ScIn2AlN4 in I-4 by DFT (LDA) -> E_f -0.96 eV per atom
CsNaCdS2 in I-4m2 by DFT (LDA) -> E_f -1.06 eV per atom
B20 rhenium monosilicide by MACE-MPA-0 (machine-learned potential) -> E_f -0.32 eV per atom [expt.: formation enthalpy -42.6 kJ/mol, or -0.221 eV/atom (298 K)]
ZnHgTi2O6 in R3 by hybrid DFT (HSE06) -> E_f -2.24 eV per atom
CdTi4SnC2 in P-6m2 by DFT-PBEsol -> E_f -0.73 eV per atom
ZnCd2STe2 in P3m1 by hybrid DFT (HSE06) -> E_f -0.57 eV per atom
CuZn2AlTe4 in I-42m by PET-OMat-S (machine-learned potential) -> E_f -0.41 eV per atom
SrPb3Se4 in Cmmm by DFT (r2SCAN) -> E_f -1.10 eV per atom